SnCuBa (C2/m)
functional: PET-MAD-S 1.6 (machine-learned potential)
cell volume per atom: 29.8 Å^3/atom

AlCu<sub>5</sub>Pt<sub>6</sub> (Cmmm)
functional: MACE-MPA-0 (machine-learned potential)
cell volume per atom: 13.9 Å^3/atom

HfZr5O6 (P-62m)
functional: HSE06
cell volume per atom: 12.7 Å^3/atom

Al<sub>4</sub>CdSb<sub>4</sub>S (R3m)
functional: HSE06
cell volume per atom: 28.6 Å^3/atom

MoSe<sub>3</sub> (Cmcm)
functional: GFN1-xTB (tight binding)
cell volume per atom: 23.4 Å^3/atom

Ni<sub>4</sub>IrTa (F-43m)
functional: SevenNet-l3i5 (machine-learned potential)
cell volume per atom: 12.2 Å^3/atom

Mg2GeS2Te (Cm)
functional: PBEsol
cell volume per atom: 20.6 Å^3/atom

PdBa<sub>2</sub>S (Imma)
functional: r²SCAN
cell volume per atom: 33.6 Å^3/atom